With PBE, we obtain for orthorhombic ordered Zr0.5Ti0.5Si [Cmmm, no. 65] an electronic density of states near the Fermi level (within about 0.2 eV) of 0.558 states/eV per atom.
Calculations on cubic Zr4C3N [Pm-3m, no. 221] (constrained to the Ti4C3N lattice) with r²SCAN yield an electronic density of states near the Fermi level (within about 0.2 eV) of 0.167 states/eV per atom, a modulus of rigidity (Hill average) of 295.0 GPa, an E_VRH of 759.2 GPa, an elastic stiffness constant C11 of 1271 GPa, an elastic stiffness constant C12 of 254.2 GPa and an elastic stiffness constant C44 of 201.6 GPa.
Calculations on ZrTi2Hf2N5 [R3m] (on the lattice of ZrTi2Nb2N5) with r²SCAN yield an electronic density of states near the Fermi level (within about 0.2 eV) of 0.332 states/eV per atom.
With PBEsol, we obtain for cubic ScGe2TaS6 [Fm-3m, no. 225] an electronic density of states near the Fermi level (within about 0.2 eV) of 0.336 states/eV per atom.
With PBEsol, we obtain for orthorhombic ordered TiSi0.5Ge0.5 [Pmmm, no. 47] (under biaxial strain of -0.5% in the (001) plane) an electronic density of states near the Fermi level (within about 0.2 eV) of 0.622 states/eV per atom.
Calculations on RuPt [P4/mmm] (-0.8% biaxial strain in the (001) plane) with rSCAN yield an electronic density of states near the Fermi level (within about 0.2 eV) of 1.303 states/eV per atom and a mean Fermi speed of 4.992 10⁵ m/s.
Calculations on a sheet of niobium diselenide (NbSe2) with r2SCAN+rVV10 yield an electronic density of states near the Fermi level (within about 0.2 eV) of 0.917 states/eV per atom.
With PBE, we obtain for BiRuAl2O6 [R3] (on the lattice of BiRuFe2O6) an electronic density of states near the Fermi level (within about 0.2 eV) of 0.444 states/eV per atom, a near-EF spin polarization of -98.41 % and a highest spin magnetic moment among all atomic sites of 0.853 Bohr magnetons.